Calculated properties

crystal  space group  system  theory  remark  result
aqueous cleavage of the Si-H bond of Si(OSiH3)(SiH3)(OH)-H (a cluster model of silicon with oxygen) by water  -  3 further explicit waters, in pure water, associative path  DLPNO-CCSD(T)/CBS//B3LYP-D4 plus ωB97M-V/SMD solvation  this method missed its lab check; the change with temperature is unreliable  log10(k_Eyring/s⁻¹) per bond at 80 °C in pure water -3.9; log10(k_Eyring/s⁻¹) per bond at 160 °C in pure water -2.4
amorphous In-Ga-Zn oxide (In:Ga:Zn = 1:3:2)  -  O atom (neighbours Zn at 1.90 Å (which has 3 O), Ga at 2.02 Å (5 O), Ga at 2.13 Å (5 O), In at 2.19 Å (6 O); 3.63 Å from the defect) at interstitial H (charge -1; as H on metal; nearest metals Ga at 1.6 Å, Ga at 2.4 Å, Zn at 2.4 Å, Ga at 2.8 Å and Zn at 2.9 Å)  DFT (r2SCAN)  such values missed their lab check; a learned potential made the glass; usually not the lowest form at this charge; includes a lasting rearrangement of the glass; the sign means little, as η is near 1  ¹⁷O quadrupolar coupling constant C_Q -1.78 MHz; asymmetry η_Q of the quadrupole coupling tensor 0.90
the aqueous cleavage of the Si-F bond of SiH3-F by water  -  3 further explicit waters, in pure water, associative path  ωB97M-V/SMD//B3LYP-D4  this method missed its lab check; no saddle was found, so a constrained structure stands in for it  E_el(TS1, Si-O formation) − E_el(separated reactants) -12.2 kJ mol⁻¹
SiC (carborundum)  P6₃mc, #186  hydrogen interstitial at the 90-degree Si-core basal-plane Shockley partial, 4H polytype, Burgers vector 1/3⟨1-100⟩, line along ⟨11-20⟩, glide plane (0001), core structure: glide set, with the double-period reconstruction, one defect per 12.3 Å of line  DFT (r2SCAN)  this method missed its lab check in Si  defect–dislocation binding energy at E_F = E_V + 0.48 eV, positive for attraction 1.49 eV; defect–dislocation binding energy at E_F = E_V + 2.4 eV, positive for attraction 0.74 eV
bare m-ZrO₂(1̄11) surface  -  surface Zr atom (bonded to 6 O, and to N of the adsorbate; 0.8 Å below the adsorbate-free surface's top heavy atom) beside the adsorbed product of the step SiMe3(NMe2) → SiMe3* + NMe2*, coverage 0.75 per nm²  r2SCAN on r2SCAN+rVV10 geometries  the product may have lower forms  ground-state partial charge on Zr from Bader analysis 2.66 e; final-state Bader charge of Zr, including the core-hole charge 2.67 e
Si₃₆N₂₂C₂₈H₅₄ model of a-SiCN:H at 39 at% H  -  reaction Si-N + H2 → Si-H + H-N of one molecule with one Si-N bond, at one 1.78 Å bond picked as typical, with the attacked Si bonded to 3 N and 1 C, and the leaving N to 3 Si at angles of 120° and 125° to the bond, at the transition state  r2SCAN+rVV10  the glass is a bond-switching model; other bonds change too; the highest of 3 saddles; a higher saddle may lie on the way  Bader charge on the attacked Si atom 3.01 e; QTAIM charge of the leaving N atom -2.12 e; Bader charge on the attacking H atom of the molecule -0.54 e; QTAIM charge of the transferred H atom 0.35 e
amorphous In-Ga-Zn oxide (In:Ga:Zn = 3:1:2)  -  O atom (bonded to 2 In, 1 Ga and 1 Zn at 1.90 to 2.41 Å), defect-free, quenched sample 1  r2SCAN with semicore states  such values missed their lab check; a learned potential made the glass  ¹⁷O quadrupolar coupling constant C_Q 3.53 MHz
AlCu₃  Pmmn, #59  Al-on-Cu antisite defect, the 2b Cu site, with the a axis shorter than b  RPBE + defect scattering theory  not checked against measurements  direction-averaged residual resistivity per atomic percent in the dilute limit 2.23 μΩ cm per at.%
Ti₅Si₃ (pentatitanium trisilicide)  P6₃/mcm, #193  vacancy-mediated Pt diffusion, on Ti's site, paired with a vacancy of Ti  RPBE on r2SCAN geometries  not checked against measurements; a lower electronic state may exist  vacancy–solute binding energy, positive for attraction 0.48 eV
zincblende gallium monoarsenide  F4̄3m, #216  arsenic–gallium divacancy, charge -1, spin 1/2, about Cs symmetry, nucleus: Ga with 4 As at 2.46 Å, 4.03 Å from the atom with the most spin, mean of 2 alike  hybrid DFT (HSE06)  this charge is never the stable one; the isotropic part lacks core polarization  ⁶⁹Ga isotropic hyperfine coupling 78.5 MHz; dipolar hyperfine coupling T(⁶⁹Ga) (A∥ = A_iso + 2T) 4.59 MHz
beta-trisilicon tetranitride  P6₃/m, #176  Sb substitutional on N, charge -3, spin 1/2, on the N site with 3 Si at a mean 1.74 Å, about C1 symmetry, nucleus: Si with 2 N at 1.78 to 1.79 Å, 1 Sb at 2.39 Å and 1 Si at 2.40 Å, 2.39 Å from the atom with the most spin  hybrid DFT (HSE06)  this charge is never the stable one; the isotropic part lacks core polarization  isotropic part of the ²⁹Si hyperfine tensor -109 MHz; silicon-29 dipolar hyperfine coupling constant (A∥ − A_iso)/2 -7.37 MHz
layered h-GaN (constrained flat) doped with 8.33 cat.% Be and with O on 8.33% of the anion sites  -  stress-free, one quasi-random Ga44Be4N44O4 cell  r2SCAN+rVV10  the same calculation in HSE06 missed its lab check  calculated band gap (counting any defect levels) 2.03 eV
gas-phase reaction SiHMe(OEt)2 → SiH(OEt)2 + Me  -  -  CCSD(T)//PBE0-D3(BJ)  -  reaction enthalpy for bond cleavage at 298 K 397.2 kJ mol⁻¹
appearance of Cl⁺ from gaseous GeClI₃ under electron impact (co-products: GeI₃ + 2 e⁻)  -  -  CCSD(T)//ωB97X-D3(BJ)  not checked against measurements  thermochemical onset at 0 K 16.41 eV
midpoint geometry between the AbA-BcB and AbA-CaC stacking orders of R-type bilayer MoSe₂  -  under a vertical pressure of 1 GPa, sites lettered from the bottom, anions in capitals  r2SCAN+rVV10  not checked against measurements  stacking energy (enthalpy) relative to AbA BcB 21.34 meV per unit cell; interlayer spacing d (between the facing atomic planes) 3.234 Å
Ru(0001), with a quarter layer of O in hcp hollows (2×2)  -  surface Ru atom (bonded to 9 Ru, and to O and C of the adsorbate; 1.2 Å below the adsorbate-free surface's top heavy atom; one of 3 alike) beside intact adsorbed tricarbonyl(2,3-dimethylbutadiene)ruthenium, coverage 0.99 per nm²  r2SCAN+rVV10  at best metastable, as a reacted form is lower  shortest Ru–Ru bond 2.55 Å; Ru-Ru bond length (max) 2.75 Å; r(Ru_surf–O_ads) 2.14 Å; r(Ru_surf–C_ads) 2.17 Å